Calculated properties

| Crystal | Space group | Case | Method | Remark | Result |
|---|---|---|---|---|---|
| adsorbate-free Mo(110) | - | C atom (in CH3Si; bonded to 3 H and Si) of reacted SiMeCl3 (split into CH3Si (on Mo) and 3 × Cl (on Mo)), coverage = 0.89/nm2 | PBEsol ΔSCF on r2SCAN+rVV10 geometries | its lab check passed, but had no case like this; other products may be lower | C 1s BE (vs. EF, one-point calibration to experiment) 284.11 eV |
| Rh(C2H4)2 adsorbed on Al/Rh-terminated RhAl(110) precovered with 4.0 Al(CH3) per nm² | - | 1.01 nm² cell | rev-vdW-DF2 | an adsorbed state may be short-lived | nearest surface Al distance from adsorbate Rh 2.46 Å; nearest-neighbor distance from adsorbate Rh to surface Rh 2.94 Å; longest Rh–C bond in the adsorbed species 2.24 Å; max. C-C bond length (adsorbate) 1.41 Å |
| amorphous Ga-Zn oxide (Ga:Zn = 1:1) | - | Ga atom (bonded to 4 O at 1.85 to 1.93 Å), defect-free, quenched sample 4 | r2SCAN with semicore states | such values missed their lab check; a learned potential made the glass; the sign means little, as η is near 1 | ⁷¹Ga C_Q 19.4 MHz |
| otherwise clean (110)-oriented InAs surface | - | reaction PH2* → PH* + H* (decomposition of an adsorbed fragment; the group's H moves to a surface As atom that is three or more bonds from its site) at two bonded surface atoms (In-PH2 and As-H), A = 1.57 nm² per surface cell | HSE06-D3(BJ)//r2SCAN+rVV10 | r2SCAN+rVV10 missed its lab check on barriers; the surface rearranged as it relaxed | reaction barrier 1.51 eV; Ea,rev 0.30 eV |
| initially clean buckled-dimer Si(100)-p(2×2) with 13.5 F atoms added per nm² | - | one impact of a neutral 25 eV Xe atom, incident normal to the surface, aimed at a point 0.1 Å from the highest Si atom, on a line 1.30 Å from F 0.8 Å above the top and 1.50 Å from F 0.6 Å above the top, slab at 0 K, depths below the host's highest atom, with negative values above it | r2SCAN molecular dynamics | one trajectory, not a mean | increase in potential energy at t = 592.7 fs 9.00 eV |
| (111) surface of CoSi₂, terminated by a Si-Co-Si trilayer and initially bare, after adsorbing 0.9 I per square nanometre | - | surface area of 1.10 nm² per cell | r2SCAN+rVV10 | - | avg. Bader partial charge prior to modification, surface Si binding 1 added I 0.41 e; final-state mean Bader charge of surface silicon bonded to 1 added I 0.59 e; mean d(Si–Co) of intact back bonds, pre-modification, surface Si receiving 1 added I 2.264 Å; ⟨d(Si–Co)⟩ of the intact back bonds after modification for surface Si bonded to 1 of the added I atoms 2.261 Å |
| F-43m 3C-SiC with Cd impurities filling 6.25% of the Si sites (N_Cd = 3.0×10²¹ cm⁻³) | - | periodic dopants in charge state q = 0, undoped lattice parameters from r2SCAN, w/o SOC | HSE06 on r2SCAN geometries | not checked against measurements; its carriers are neither clearly free nor bound; the valence band edge is ill-defined | computed average energy of the next-to-lowest minority-spin dopant-induced band in the gap, from the valence band edge 1.02 eV; computed E_min − E_VBM of the second-lowest minority-spin in-gap impurity band 0.86 eV; computed upper band edge of the second-lowest minority-spin defect band in the gap, relative to the valence band top 1.24 eV; band filling of the second-lowest minority-channel impurity band inside the gap 3 %; cadmium fraction of the 2nd-lowest minority-spin impurity band in the gap 19 %; proportion of the second-lowest in-gap impurity band localised on the neighbours of Cd (minority spin) 40 % |
| Os | No. 194 | scandium on an osmium site at an I2-type (0001) stacking fault | r2SCAN meta-GGA | not checked against measurements | E_seg at the site nearest the fault plane, negative for binding -0.728 eV |